Calculated properties

formula & system & theory & remark & result \\
\hline
thermal atomic layer deposition of Mo on Mo(111) from MoOCl$_4$ and CH$_3$OH, with MoOCl$_4$ dosed first & doses: 10 Pa for 2 s then 100 Pa for 10 s, with 5 s purges & a mean-field microkinetic model on rev-vdW-DF2 (worse than guessing on published processes) & this model missed its lab check; saturation is unsure, as dense layers rebuild the surface; no growth of Mo, with solid MoCl2 favoured; that may be false, as this functional puts deposition too far uphill & net GPC (Mo, 100 °C) 0.00 atoms/nm²; net GPC (Mo, 200 °C) 0.00 atoms/nm² \\
thermal ALD of MoSi2 on Si-terminated tetragonal MoSi2(112) from MoH2Cp2, then SiCl4, then H2 & doses: 10 Pa for 2 s then 100 Pa for 10 s then 100 Pa for 10 s, with 5 s purges & a mean-field microkinetic model on r2SCAN+rVV10//rev-vdW-DF2 (worse than guessing on published processes) & this model missed its lab check; growth from the precursor alone may be false; the model has no sink for the precursor's carbon, so any that stays limits growth; no growth of MoSi2, with solid SiC favoured; that may be false, as this functional puts deposition too far uphill & net GPC (Mo, 300 °C) 0.00 atoms/nm²; net GPC (Si, 300 °C) 0.00 atoms/nm²; net GPC (Mo, 400 °C) 0.00 atoms/nm²; net GPC (Si, 400 °C) 0.00 atoms/nm² \\
MoI$_4$/SiH$_2$Cl$_2$ thermal ALD of Mo$_3$Si (MoI$_4$ dosed first) on Si-terminated Mo$_3$Si(110) & doses: 10 Pa for 2 s then 100 Pa for 10 s, with 5 s purges & a mean-field microkinetic model on optB88-vdW//rev-vdW-DF2 (worse than guessing on published processes) & this model missed its lab check; growth from the precursor alone may be false; some by-products' volatility is assumed; unlimited, CVD-like growth from an endless supply of gas, off the film's composition, with solid MoI2 favoured; the amount may depend on the film's assumed reach & net GPC (Mo, 300 °C) 150 atoms/nm²; net GPC (Si, 300 °C) 290 atoms/nm² \\